First-principles data

According to DFT (PBE), Al4ZnMgO8 (#216) ((001)-plane biaxial strain: +2.25%, cell clamped out of plane) (remark: doubtful) has a harmonic average of the effective mass of holes over crystal directions of 1.034 m_0.
According to hybrid DFT (HSE06), MoCrN2 (#123) (remark: doubtful) has a largest atomic spin magnetic moment of 2.759 μB.
At the DFT (PBEsol) level, ZnSr2N2 (#139) ((100)-plane biaxial strain: +2%, cell clamped out of plane) shows a minimum optical phonon frequency ω_min at the Γ point (imaginary modes negative) of 107.7 1/cm.
At the DFT (PBE) level, a 2D form of NbTaSe2S2I4 (remark: doubtful) shows a harmonic average of the effective mass of holes over crystal directions of 1.472 m_0.
According to DFT (r2SCAN), Sc2TaVO8 (I-4) has a ρ of 5.823 g/cm3, a ⟨d_NN⟩ of 1.868 Å, a lattice constant a of 4.935 Å, a lattice parameter c of 10.53 Å and a mean bond length between the V site and its 4 nearest neighbours of 1.729 Å.
According to DFT (r2SCAN), a 2D form of Mo2SeTe3 (uniaxially strained by -0.5% along a shortest lattice vector) (remark: doubtful) has an IP of 5.3 eV.
According to DFT (r2SCAN), a 2D form of HgSnSeTe (remark: doubtful) has an IP of 4.7 eV.
At the WC level, Hg2MgSe2Te (Immm) shows an average volume per atom of 24 Å3/atom.